An O atom (bonded to 2 Si at 1.65 to 1.67 Å with an angle of 140°; 2.4 Å from the defect's centre; 2.7 Å into the amorphous SiO2 from the interface) at an O vacancy (charge 0; 4.0 Å into the amorphous SiO2 from the interface) in a stack of SiO2/Si3N4 interface was studied in PBEsol ΔSCF on HSE06 geometries (remark: atoms' shifts narrowly missed their lab check; one small model of the interface), where its core-level O 1s binding-energy shift (relative to the same atom without the defect) equals -0.26 eV, its initial-state part of the O 1s shift (relative to the same atom without the defect) equals -0.05 eV and its final-state (screening) part of the O 1s shift (relative to the same atom without the defect) equals -0.21 eV.

Within transition-state theory on optB88-vdW//r2SCAN+rVV10, the reaction C6H6N* + H2O → aniline + OH* at a full inhibitor layer of aniline (bound by aniline → C6H6N* + ½ H2; 1.9 per nm²) on bare Ru(0001) surface (1.57 nm² supercell, gas pressure 10 Pa) (remark: r2SCAN+rVV10 missed its lab check on layers' densities and losses) is found to have a log10 of the reverse rate constant in s⁻¹ (250 °C) of 12.5, a Arrhenius activation energy of desorption of the gaseous product (250 °C) of 2.46 eV, a log10 of the rate constant of desorption of the gaseous product in s⁻¹ (250 °C) of -4.0 and a log10 of the reaction probability per collision (250 °C) of -13.1.

The reaction O-SiMe2(NMe2)* + H2O → O-SiMe2(OH)* + HNMe2 (co-reactant's ligand exchange; following O-H* + SiMe2(NMe2)2 → O-SiMe2(NMe2)* + HNMe2; the grafted Si is bonded to one O of the surface) on hydroxylated monoclinic HfO2(-111) with 2.3 terminal and 2.3 bridging OH/nm² (cell cross-section 1.31 nm² parallel to the surface) was studied in RPBE//r2SCAN+rVV10 (remark: not checked against measurements), where its adsorption energy before reaction (negative if bound) equals -0.61 eV, its reaction energy (from the separated reactants to the separated products) equals -0.78 eV, its reaction energy (from the separated reactants to the separated products, at the best site found) equals -1.22 eV, its reaction energy (from the separated reactants to the adsorbed products, before desorption) equals -1.13 eV and its desorption energy of the gaseous product equals 0.35 eV.

Within r2SCAN+rVV10//rev-vdW-DF2, the reaction Mo((CH3)3CN)2(N(CH3)2)2* + H* → Mo((CH3)3CN)2(N(CH3)2)* + HN(CH3)2* on Mo(110) precovered with 9.1 H per nm² (1.75 nm² cell) (remark: the same calculation in rev-vdW-DF2 missed its lab check on clean surfaces' barriers; the barrier may be too low, as DFT didn't follow the whole path; DFT didn't follow the whole path) is found to have an activation barrier from the separately adsorbed reactants of 1.52 eV.

a vacancy of Zr in free-standing monolayer 1T-ZrSe2 was studied in r2SCAN+rVV10+SOC (remark: such values missed their lab check), where its transition level above valence band (+2/0) equals -0.42 eV, its transition level below conduction band (+2/0) equals 1.11 eV, its transition level relative to the vacuum level (+2/0) equals -6.26 eV, its transition level above valence band (0/-2) equals 0.54 eV, its transition level below conduction band (0/-2) equals 0.14 eV and its transition level relative to the vacuum level (0/-2) equals -5.29 eV.

the gas-phase dissociation Co(EtCp)⁻ → Co + EtCp⁻ was studied in ωB97M-V//ωB97X-D3(BJ) (remark: not checked against measurements; unsure, as CCSD(T) disagrees), where its dissociation energy at 0 K equals 1.94 eV.

wurtzite Al0.75Sc0.25N with Mg on 8.33% of the cation sites and Hf on 8.33% of the cation sites (stress-free, one quasi-random Al28Sc12Hf4Mg4N48 cell) was studied in r2SCAN+rVV10, where its longitudinal sound speed along c at open circuit equals 7.84 km/s.

the C–Al pair (neutral atoms, isolated) (lowest-energy state found, zero impact parameter, as a function of c.m. collision energy) was studied in scalar-relativistic r2SCAN (remark: not checked against measurements), where its distance of closest approach (at 1 eV) equals 1.406 Å, its distance of closest approach (at 3 eV) equals 1.334 Å, its distance of closest approach (at 10 eV) equals 1.178 Å, its distance of closest approach (at 30 eV) equals 0.938 Å, its distance of closest approach (at 100 eV) equals 0.656 Å and its distance of closest approach (at 300 eV) equals 0.4576 Å.

O-vacancy defect in an a-In-Zn-O film composition of In:Zn = 1:1 (atomic) (site average, EF at the conduction-band edge, referenced to ½O2) was studied in r²SCAN (remark: a learned potential made the glass; not checked against measurements), where its formation energy (charge +2) equals 2.42 eV.

the aqueous equilibrium [Co(H2O)6]²⁺ + SO3²⁻ ⇌ [Co(SO3)(H2O)5] + H2O (ligand, in any protonation state: sulfite) was studied in ωB97M-V/SMD//B3LYP-D4 with no outer waters (remark: this method missed its lab check; the method's mean absolute error on like measurements is 8.1 log units), where its log10 of the binding constant at 25 °C equals 15.1 and its standard Gibbs energy of reaction at 25 °C equals -86.1 kJ/mol.

the electron-attachment-induced cleavage of vapor-phase GaCl2(OSiH3) into neutral GaCl(OSiH3) and the atomic chlorine anion was studied in CCSD(T)//ωB97X-D3(BJ) (remark: not checked against measurements), where its thermochemical threshold energy at 0 K equals 0.70 eV.

Within PBEsol ΔSCF on r2SCAN+rVV10 geometries, a C atom (in a molecule with no bond to the surface; bonded to 2 H, O and C; C-O 1.43 Å, C-C 1.51 Å; one of 2 alike) of intact adsorbed (3-aminopropyl)triethoxysilane on a-SiO2 (4.1 OH/nm²) (coverage = 0.69/nm2) (remark: its lab check passed, but had no case like this; one small patch, and a learned potential made the glass; the surface is metastable, as it has a lower form) is found to have a core-level C 1s binding energy (from the vacuum level of the adsorbate-free surface, calibrated to one measured line) of 292.42 eV.

Within dielectric-dependent range-separated hybrid r2SCAN, Nb on W's site in free-standing monolayer WSSe (Janus 2H) (remark: a charge is only barely stable) is found to have a most stable charge with Fermi level in mid gap of -1 e, a highest stable charge of 1 e and a lowest stable charge of -1 e.

Within GGA-PBEsol, carbon on oxygen's site in a stack of monoclinic ZrO2(010) sandwiched between TiN(001) electrodes (3.1 Å from the electrode's outer plane at interface 1, in the monoclinic ZrO2, at a site bonded to 1 Ti + 2 Zr, 9.2×10¹³ per cm²) (remark: one site in one model; the defect moves or rebonds away from this site; includes a wider rearrangement of the stack; another form of the defect shifts it differently; the oxide holds a little charge at the Fermi level; only its sign was checked against measurements) is found to have a shift of the electron barrier (positive if the effective work function rises) of 0.32 eV.

the gas-phase dissociative ionization e⁻ + ZnEt(NEtMe) → Zn(NEtMe)⁺ + C2H5 + 2 e⁻ was studied in B2GP-PLYP-D3(BJ)//ωB97X-D3(BJ) (remark: not checked against measurements), where its thermochemical threshold energy at 0 K equals 10.11 eV.

Within ωB97M-V//ωB97X-D3(BJ), the gas-phase dissociative electron attachment e⁻ + In(SiMe3)Cl2 → In(SiMe3)Cl⁻ + Cl (remark: not checked against measurements) is found to have a thermochemical threshold energy at 0 K of 2.07 eV.

TaN (tantalum nitride) (#187) (WC-type, (11-22)[-1-123] shear, other stress components relaxed) was studied in RPBE, where its true shear stress (at 21% shear strain) equals 58.2 GPa, its true shear stress (at 24.5% shear strain) equals 63.9 GPa, its true shear stress (at 28% shear strain) equals 65.2 GPa, its true shear stress (at 29.8% shear strain) equals 63.6 GPa and its true shear stress (at 31.5% shear strain) equals 57.8 GPa.

CH3CNCH3* -> CH3NCCH2* + H* on RhSi(011) with the MnP structure, Si-terminated, in the b < a < c setting was studied in harmonic transition-state theory on r2SCAN+rVV10//rev-vdW-DF2 (remark: the same calculation in rev-vdW-DF2 missed its lab check on barriers), where its log10 of the forward rate constant in s⁻¹ (200 °C) equals 0.1, its log10 of the forward rate constant in s⁻¹ (300 °C) equals 2.2, its log10 of the forward rate constant in s⁻¹ (400 °C) equals 3.7 and its log10 of the backward rate constant in s⁻¹ (300 °C, per site at unit coverages) equals 4.9.

Within r2SCAN+rVV10, a t-ZrO2 (101) slab in vacuum (P42/nmc, 5 cation layers) (planes indexed using lattice constants 3.6, 3.6, 5.2 Å, after adsorption of 4 H2O on each face of the 45 Å² cell) (remark: not checked against measurements; sensitive to the arrangement of H) is found to have a magnitude of the difference between its faces' vacuum levels of 0.00 eV and a change in ionisation energy from the bare film (from the bulk band edge, mean of both faces) of -1.71 eV.

Within rev-vdW-DF2, Al(C2H5)Br2 on Al-terminated Al3Ta(110) (remark: this method missed its lab check on binding energies) is found to have a harmonic free energy of adsorption at 10 Pa (200 °C) of -0.77 eV, a harmonic free energy of adsorption at 10 Pa (300 °C) of -0.49 eV and a harmonic free energy of adsorption at 10 Pa (400 °C) of -0.22 eV.

Within r2SCAN with HSE06 band edges, Fe replacing Al in AlAs (aluminum arsenide) (remark: such peaks were too low in GaN; this method missed its lab check on levels) is found to have an emission peak if radiative (hole capture at charge -1) of 1.15 eV.

*SiHCH3 decomposition to *CH3 + *SiH over the Si-terminated (021) facet of ZrSi2 (lattice constants c < a < b) was studied in r2SCAN+rVV10//rev-vdW-DF2 (remark: not checked against measurements), where its reaction energy (each species adsorbed separately) equals -0.50 eV.

polar orthorhombic (Pca21) Hf0.75Zr0.25O2 with La on 12.5% of the cation sites and compensating vacancies on 3.12% of the O sites (zero external stress, one Hf21Zr7La4O62 SQS supercell, one domain, index 1 for the long axis and 3 for the polar axis, pointing along P relative to fluorite) was studied in r²SCAN (remark: not checked against measurements; uncertain, as one strain is very soft; functionals disagree widely), where its piezoelectric constant d33 equals 30.5 pm/V.

the aqueous cleavage of the Si-Si bond of Si(SiH3)2(OH)-SiH3 (a cluster model of silicon) by HF (6 further explicit waters, etchant at 1 mol/L, an alternative to the lowest path found, associative path) was studied in LC-ωPBE-D3(BJ)/SMD//B3LYP-D4 (remark: this method missed its lab check), where its Gibbs energy barrier at 25 °C (largest rise from the reactants or any minimum reached first) equals 117.6 kJ/mol.